We ran DFT (r2SCAN) on Ga$_{2}$Si$_{2}$O$_{7}$ in No. 12 and found that its lattice parameter a is 6.279 Å, its b lattice parameter is 8.074 Å and its unit-cell parameter c is 4.669 Å. We ran DFT (r2SCAN) on a lead substitutional on copper (Pb$_{Cu}$) in AgCuCdSiTe$_{4}$ in No. 82 (doped with 12.5% lead) and found that its lattice parameter a is 6.306 Å, its unit-cell parameter c is 12.25 Å, its ⟨d⟩ from the doped site to its 4 NNs is 3.071 Å and its per-atom volume change ΔV/V$_{0}$ is 2.576 %. We ran DFT (r2SCAN) on Ti$_{3}$Mo$_{2}$Cu in No. 123 and found that its lattice parameter a is 3.178 Å and its unit-cell parameter c is 9.136 Å. We ran DFT (PBEsol) on AgCoF4 in P2/m and found that its lattice parameter a is 5.084 Å, its b lattice parameter is 3.116 Å and its unit-cell parameter c is 5.117 Å. When a manganese substitutional on zirconium (Mn$_{Zr}$) in ScZrAuZn in No. 99 (1 out of 8) is calculated with DFT (PBEsol), the lattice parameter a is 3.343 Å, the unit-cell parameter c is 6.527 Å, the ⟨d⟩ from the doped site to its 14 NNs is 3.015 Å and the per-atom volume change ΔV/V$_{0}$ is -1.002 %. We ran DFT (r2SCAN) on an arsenic substitutional on selenium (As$_{Se}$) (site 2 of 3) in Pb$_{6}$Se$_{5}$Te in No. 47 (1 out of 20) and found that its lattice parameter a is 4.395 Å, its b lattice parameter is 6.241 Å, its unit-cell parameter c is 13.21 Å, its ⟨d⟩ from the doped site to its 6 NNs is 3.001 Å and its per-atom volume change ΔV/V$_{0}$ is -0.758 %. We ran DFT (r2SCAN) on Mg$_{2}$AuAg in No. 123 and found that its lattice parameter a is 4.564 Å and its unit-cell parameter c is 3.399 Å. When Li substituting for Au in Au3Ag7Zn in P3 (1 in 9) is calculated with DFT (r2SCAN), the lattice parameter a is 5.724 Å, the unit-cell parameter c is 6.955 Å, the ⟨d⟩ from the doped site to its 10 NNs is 2.824 Å and the per-atom volume change ΔV/V$_{0}$ is -0.350 %. When Ca$_{3}$Mg$_{2}$Al$_{7}$ in No. 12 is calculated with DFT (PBEsol), the lattice parameter a is 9.807 Å, the b lattice parameter is 5.660 Å and the unit-cell parameter c is 9.685 Å. When V3Cr in P4/mmm is calculated with DFT (PBEsol), the lattice parameter a is 2.911 Å, the unit-cell parameter c is 5.864 Å, the mass per unit volume is 6.845 g/cm^3, the ⟨d$_{NN}$⟩ is 2.513 Å and the V–neighbour distance averaged over the 8 closest atoms is 2.537 Å. When a selenium substitutional on phosphorus (Se$_{P}$) (site 4 of 6) in In$_{6}$AlP$_{6}$As in No. 1 (1 out of 12) is calculated with DFT (r2SCAN), the lattice parameter a is 4.190 Å, the b lattice parameter is 7.221 Å, the unit-cell parameter c is 12.50 Å, the ⟨d⟩ from the doped site to its 4 NNs is 2.675 Å and the per-atom volume change ΔV/V$_{0}$ is 1.936 %. When a tin substitutional on hafnium (Sn$_{Hf}$) (site 1 of 2) in ordered Sr$_{0.75}$Ca$_{0.25}$HfO$_{3}$ in No. 6 (1 out of 8) is calculated with hybrid DFT (HSE06), the lattice parameter a is 5.710 Å, the b lattice parameter is 8.112 Å, the unit-cell parameter c is 5.775 Å, the ⟨d⟩ from the doped site to its 6 NNs is 2.069 Å and the per-atom volume change ΔV/V$_{0}$ is -0.406 %. When Pd substituting for Au in TiAu2 in I4/mmm (1 in 18) is calculated with DFT (r2SCAN), the lattice parameter a is 3.427 Å, the unit-cell parameter c is 8.562 Å, the ⟨d⟩ from the doped site to its 10 NNs is 2.801 Å and the per-atom volume change ΔV/V$_{0}$ is -0.681 %. When a germanium substitutional on selenium (Ge$_{Se}$) in Cu$_{2}$ZnSnSe$_{4}$ in No. 121 (doped with 25% germanium) is calculated with DFT (r2SCAN), the lattice parameter a is 5.606 Å, the unit-cell parameter c is 11.73 Å, the ⟨d⟩ from the doped site to its 4 NNs is 2.469 Å and the per-atom volume change ΔV/V$_{0}$ is -0.653 %. When a tin substitutional on germanium (Sn$_{Ge}$) in GeCu$_{2}$O$_{4}$ in No. 15 (1 out of 4) is calculated with DFT (r2SCAN), the lattice parameter a is 7.953 Å, the b lattice parameter is 7.942 Å, the unit-cell parameter c is 6.327 Å, the ⟨d⟩ from the doped site to its 4 NNs is 1.968 Å and the per-atom volume change ΔV/V$_{0}$ is 2.489 %. We ran DFT (r2SCAN) on LaY$_{4}$Au$_{5}$ in No. 123 and found that its lattice parameter a is 3.617 Å, its unit-cell parameter c is 18.14 Å, its mass per unit volume is 10.35 g/cm^3, its ⟨d$_{NN}$⟩ is 3.105 Å and its closest atom–atom distance is 3.048 Å. When MnCoAl$_{12}$ in No. 38 is calculated with DFT (r2SCAN), the lattice parameter a is 8.679 Å, the b lattice parameter is 7.399 Å and the unit-cell parameter c is 6.436 Å. When Ag substituting for Si in ThSi2-type YSi2 in I41/amd (5% Ag) is calculated with DFT (r2SCAN), the lattice parameter a is 4.020 Å, the unit-cell parameter c is 14.32 Å, the ⟨d⟩ from the doped site to its 3 NNs is 2.400 Å and the per-atom volume change ΔV/V$_{0}$ is 0.449 %. We ran DFT (PBEsol) on a (11-20) film of NbInS2 (about 8 Å thick) and found that its lattice parameter a is 5.685 Å, its b lattice parameter is 8.625 Å, its ⟨d$_{NN}$⟩ is 2.505 Å and its thickness excluding van der Waals radii is 6.866 Å. When V substituting for U in Ba2UZnO6 in Fm-3m (1 in 4) is calculated with DFT (PBEsol), the lattice parameter a is 8.245 Å, the ⟨d⟩ from the doped site to its 6 NNs is 1.899 Å and the per-atom volume change ΔV/V$_{0}$ is -3.604 %. When an oxygen substitutional on nitrogen (O$_{N}$) (site 4 of 5) in ordered Sc$_{0.2}$Al$_{0.8}$N in No. 8 (1 out of 15) is calculated with DFT (r2SCAN), the lattice parameter a is 10.53 Å, the b lattice parameter is 3.150 Å, the unit-cell parameter c is 7.755 Å, the ⟨d⟩ from the doped site to its 4 NNs is 2.004 Å and the per-atom volume change ΔV/V$_{0}$ is -0.076 %. We ran hybrid DFT (HSE06) on a scandium substitutional on barium (Sc$_{Ba}$) in tetragonal BaO$_{2}$ (doped with 12.5% scandium) and found that its lattice parameter a is 3.763 Å, its unit-cell parameter c is 6.921 Å, its ⟨d⟩ from the doped site to its 10 NNs is 2.543 Å and its per-atom volume change ΔV/V$_{0}$ is -1.331 %. When Mo substituting for Fe (next to 3 Fe, 3 Ga and 6 Mn) in Mn5Fe5Ga2 in C2/m (6.67% Mo) is calculated with DFT (PBEsol) (remark: doubtful), the lattice parameter a is 10.74 Å, the b lattice parameter is 3.568 Å, the unit-cell parameter c is 7.884 Å, the ⟨d⟩ from the doped site to its 12 NNs is 2.574 Å and the per-atom volume change ΔV/V$_{0}$ is 1.205 %. We ran DFT (r2SCAN) on a cadmium substitutional on silver (Cd$_{Ag}$) (site 1 of 2) in Ag$_{2}$HgGeTe$_{4}$ in No. 82 (1 out of 8) and found that its lattice parameter a is 6.455 Å, its unit-cell parameter c is 12.57 Å, its ⟨d⟩ from the doped site to its 4 NNs is 2.842 Å and its per-atom volume change ΔV/V$_{0}$ is 1.255 %. When Se substituting for Br (site 1 of 2) in Sc4BBr3Cl2 in P-1 (1 in 9) is calculated with DFT (r2SCAN), the lattice parameter a is 3.654 Å, the b lattice parameter is 7.482 Å, the unit-cell parameter c is 8.610 Å, the ⟨d⟩ from the doped site to its 4 NNs is 2.755 Å and the per-atom volume change ΔV/V$_{0}$ is -0.912 %. When ordered MoSe$_{0.5}$Te$_{1.5}$ in No. 1 is calculated with r²SCAN+rVV10, the lattice parameter a is 3.480 Å, the b lattice parameter is 6.026 Å and the unit-cell parameter c is 14.42 Å. We ran DFT (r2SCAN) on Y$_{5}$Ge$_{3}$ in No. 193 and found that its lattice parameter a is 8.498 Å and its unit-cell parameter c is 6.441 Å. Measurements on Y5Ge3 (P63/mcm) find a = 8.471, c = 6.35 Å (D8_8 (Mn5Si3 type), powder x-ray diffraction). We ran DFT (r2SCAN) on an aluminum substitutional on germanium (Al$_{Ge}$) (next to 3 Ir) in Mg$_{4}$IrRhGe$_{2}$ in No. 187 (1 out of 8) and found that its lattice parameter a is 4.271 Å, its unit-cell parameter c is 8.769 Å, its ⟨d⟩ from the doped site to its 3 NNs is 2.491 Å and its per-atom volume change ΔV/V$_{0}$ is 0.157 %. We ran DFT (r2SCAN) on Nb$_{2}$Mn$_{3}$Pd in No. 194 and found that its lattice parameter a is 4.764 Å and its unit-cell parameter c is 8.330 Å. We ran DFT (r2SCAN) on a titanium substitutional on scandium (Ti$_{Sc}$) (next to 6 C) in ScAl$_{2}$CNO in No. 166 (1 out of 6) and found that its lattice parameter a is 3.200 Å, its unit-cell parameter c is 44.69 Å, its ⟨d⟩ from the doped site to its 6 NNs is 2.305 Å and its per-atom volume change ΔV/V$_{0}$ is -0.976 %. We ran DFT (r2SCAN) on a sulfur substitutional on nitrogen (S$_{N}$) in Hf$_{2}$InN in No. 166 (1 out of 7) and found that its lattice parameter a is 3.267 Å, its unit-cell parameter c is 22.38 Å, its ⟨d⟩ from the doped site to its 6 NNs is 2.419 Å and its per-atom volume change ΔV/V$_{0}$ is 2.835 %. When Ir$_{3}$Si$_{7}$ in No. 229 is calculated with DFT (r2SCAN), the lattice parameter a is 8.390 Å.